Formula; Space group; Method; Result
Na2MnGeO4; Pc; r2SCAN+U; "V_zz(Mn) 1.01 ×10²¹ V/m²; manganese electric field gradient (EFG) asymmetry parameter 0.98; abs(C_Q) for Mn 8.03 MHz; max. NQR freq. (Mn) 2.13 MHz; V_zz(Ge) 0.33 ×10²¹ V/m²; germanium electric field gradient (EFG) asymmetry parameter 0.82"
LaMgPd2Ga2; P-3m1, No. 164; r²SCAN; "minimum palladium–gallium bond distance d_min 2.58 Å; minimum magnesium–palladium bond distance d_min 2.73 Å; minimum lanthanum–gallium bond distance d_min 3.22 Å"
CsK2IrH6; Fm-3m, No. 225; HSE; "calculated lowest direct bandgap 4.72 eV; calculated E_g^SOC 4.32 eV; calculated lowest direct bandgap including spin-orbit interaction 4.33 eV"
LaTi2Pt2; I4/mmm, No. 139; r²SCAN; "shear modulus of elasticity 39.2 GPa; Young modulus 107 GPa; Poisson ratio 0.36; density ρ 10 g/cm³; incompressibility K 127 GPa; universal elastic anisotropy (A_U) 0.25"
HfTa2Sn; P2_1/m, No. 11; r²SCAN; "V_zz(Hf) -13.6 ×10²¹ V/m²; hafnium electric field gradient (EFG) asymmetry parameter 0.69; abs(C_Q) for Hf 1108 MHz; max. NQR freq. (Hf) 226 MHz; V_zz(Sn) -2.55 ×10²¹ V/m²; tin electric field gradient (EFG) asymmetry parameter 0.97"
Sc6TcTl2; P-62m, No. 189; r²SCAN; "mean Bader atomic volume of scandium 13.8 Å^3; mean Bader atomic volume of technetium 40.2 Å^3; mean Bader atomic volume of thallium 40.3 Å^3"
Cs2IrCl4F2; C2/m, No. 12; r2SCAN+rVV10 shifted to the HSE06 gap; "calculated absorption threshold measured from the band-gap energy 0.09 eV; lowest photon energy with direct absorption coefficient α_dir ≥ 10 μm⁻¹ 1.80 eV; optical absorption coefficient for vertical transitions at a wavelength of 589 nm 4.6 per μm; ideal solar conversion efficiency of a 0.5 micron thick PV cell without phonon-assisted absorption 14.1 %"
Mg2AuAs; Amm2; r²SCAN; "elastic stiffness constant C11 128 GPa; elastic stiffness constant C12 45.3 GPa; elastic stiffness constant C13 64.0 GPa; elastic stiffness constant C22 95.1 GPa; elastic stiffness constant C23 53.0 GPa; elastic stiffness constant C33 135 GPa"
CaRh4B4; P4_2/n, No. 86; r²SCAN; V/N 12.4 Å³/atom
CaAu4Ge2; C2/m, No. 12; r²SCAN; heat of formation -0.35 eV/atom
SrPt2In2; P2_1/m, No. 11; r²SCAN; "Sr 4d contribution to N(E_F) in states per eV per Sr atom 0.35; Pt 5d contribution to N(E_F) in states per eV per Pt atom 0.26; In 5s contribution to N(E_F) in states per eV per In atom 0.090; In 5p contribution to N(E_F) in states per eV per In atom 0.49"
V5Ge; Cmmm; r²SCAN; heat of formation -0.22 eV/atom
MnPtZn2; I4/mmm; r²SCAN; "shear modulus of elasticity 61.3 GPa; Young modulus 161 GPa; Poisson ratio 0.32; density ρ 11.1 g/cm³; incompressibility K 145 GPa; universal elastic anisotropy (A_U) 0.99"
K3Tl3GeBr8; R-3m, No. 166; r2SCAN+rVV10; "m*_DOS (electrons) 1.5 m0; effective conduction band density of states (300 K) 4.5e+19 cm⁻³; energy separation to the next conduction band 0.38 eV; hole effective mass 6.8 m0; valence band DOS mass 12 m0; effective density of states in the valence band at 300 K 1e+21 cm⁻³"
Ca4N4Se; Pnma; r²SCAN; "mean Bader atomic volume of calcium 13.6 Å^3; mean Bader atomic volume of nitrogen 16.0 Å^3; mean Bader atomic volume of selenium 37.4 Å^3"
TaMn2B4; Immm, No. 71; r²SCAN; "reflectance at a wavelength of 450 nm 49 %; reflectance at a wavelength of 550 nm 54 %; reflectance at a wavelength of 633 nm 56 %; reflectance at a wavelength of 650 nm 56 %"